Computed values

We ran PBEsol on Ga4 Ir2 Sc3 (100) (space group C2/m, no. 12) (film 8.5 angstroms in thickness) and found that its mean density of states in a window of roughly ±0.2 eV centred on EF is 0.681 states/eV per atom.

We ran PBEsol on substitutional F on the N site (F_N) (site 4 of 4) in C1 N4 V1 W4 (space group P3m1, no. 156) (1/16 substitution) and found that its mean density of states in a window of roughly ±0.4 eV centred on EF is 0.364 states/eV per atom.

We ran vdW-DF-cx+U on Mo substituting for Si in CuSiO3 (space group Pmma) (1 in 8) (remark: not the ground state; doubtful: the moment doesn't fit the electron count, so bands are partly filled on this k-mesh) and found that its total magnetic moment per cell is 6.766 μB and its largest single-site spin moment (m_max) is 0.717 μB.

When substitutional Ge on the As site (Ge_As) (next to 4 Ga) in ordered In₀.₃₇₅Ga₀.₆₂₅As (space group Fmm2, no. 42) (1/16 substitution) is calculated with PET-OMAD-S (machine-learned potential), the substitution energy E_sub is 0.91 eV.

We ran rev-vdW-DF2 on H4 I1 Sb1 (space group P4/nmm, no. 129) and found that its cell volume per atom is 17.2 Å^3/atom.

We ran HSE06 on Mo4 Rh1 V5 (101) (space group P4/mmm, no. 123) (film 11.9 angstroms in thickness) and found that its E_vac − EF is 3.56 eV.

We ran BEEF-vdW on Ba7 Ca1 Sr4 (101̄0) (space group P3̄m1, no. 164) (film 5.8 angstroms in thickness) and found that its E_vac − EF is 2.51 eV.

We ran r2SCAN+SOC on Cu3 Pd4 Sn2 (100) (space group C2/m, no. 12) (film 8.0 angstroms in thickness) and found that its theoretical VBM–CBM gap is 0.00 eV.

We ran r2SCAN on the (010) surface of TiWO5 (space group Cm) (7.6 Å film) and found that its ionization potential is 7.34 eV.

When Hf1 O8 Pb6 (space group Fm3̄m, no. 225) is calculated with HSE06, the theoretical VBM–CBM gap is 0.88 eV.

We ran PBEsol on a (110) film of Bi1 Ca1 Pd1 (t ≈ 7 Å, outermost Ca atoms replaced with La) and found that its E_vac − EF is 3.62 eV.

When a neutral B-on-Rh antisite defect (B_Rh) in B2 La1 N1 Rh2 (space group I4/mmm, no. 139) (30-atom cell, chemical potentials of the pure elements) is calculated with SG4 (remark: doubtful: it includes the strain energy of another functional's geometry), the ΔEf is 3.48 eV.

We ran PBEsol on S6 Sc5 (010) (space group C2/m, no. 12) (film 5.4 angstroms in thickness) and found that its surface energy σ is 1.63 J/m2.

When a sheet of Hf1 Ta2 Te6 (space group C2/m, no. 12) (2-layer-thick film) is calculated with HSE06+D3(BJ), the mean density of states in a window of roughly ±0.2 eV centred on EF is 0.432 states/eV per atom.

We ran PBEsol on substitutional In on the Pb site (In_Pb) (site 1 of 2) in Ir1 Na1 O6 Pb2 (space group R3, no. 146) (1/6 substitution) and found that its mean density of states in a window of roughly ±0.4 eV centred on EF is 0.435 states/eV per atom.

When Al4 Co3 (101̄1) (space group R3̄m, no. 166) (film 10.2 angstroms in thickness) is calculated with r2SCAN, the mean density of states in a window of roughly ±0.2 eV centred on EF is 0.544 states/eV per atom, the electron spin polarization in an energy window around EF is -27.81 % and the largest single-site spin moment (m_max) is 1.331 μB.

When the (100) surface of InGaTe3 (space group C2) (6.4 Å film) is calculated with PBEsol, the surface energy σ is 0.23 J/m2.

We ran PBEsol on ordered In₀.₂₅Ga₀.₅Al₀.₂₅As (space group I4̄2m, no. 121) and found that its theoretical widest DOS gap near the Fermi level EF is 0.475 eV and its theoretical HOMO-LUMO gap is 0.475 eV.

When Ag1 Mg1 Sc4 Zn2 (112̄0) (space group R3̄m, no. 166) (film 7.2 angstroms in thickness) is calculated with PBEsol, the surface energy σ is 1.33 J/m2.

When Cd substituting for Mn in CuMnTe2 (space group P-4m2) (25% Cd) is calculated with PBEsol, the mean density of states in a window of roughly ±0.4 eV centred on EF is 0.478 states/eV per atom, the electron spin polarization in an energy window around EF is 49.92 % and the largest single-site spin moment (m_max) is 3.978 μB.

When substitutional In on the Ga site (In_Ga) in ordered Ga₀.₅Al₁.₅NP (space group P3m1, no. 156) (1/4 substitution) is calculated with BEEF-vdW (remark: doubtful: it includes the strain energy of another functional's geometry), the substitution energy E_sub is 0.56 eV.

When Pb3 Se3 Sn1 Te1 (110) (space group P4mm, no. 99) (film 6.3 angstroms in thickness) is calculated with WC (remark: doubtful: it includes the strain energy of another functional's geometry), the surface energy σ is 0.23 J/m2.

We ran HSE06 on ordered Cd₀.₈₇₅Hg₀.₁₂₅Se₀.₈₇₅Te₀.₁₂₅ (space group P3m1, no. 156) and found that its theoretical widest DOS gap near the Fermi level EF is 0.615 eV and its theoretical HOMO-LUMO gap is 0.615 eV.

We ran HSE06+D3(BJ) on a sheet of Hf2 Nb1 S8 Sn1 (space group P2/m, no. 10) (1L) and found that its mean density of states in a window of roughly ±0.2 eV centred on EF is 0.178 states/eV per atom.